Simulation summary

MoAg [P4/nmm] by PBE -> formation energy per atom 0.4 eV/atom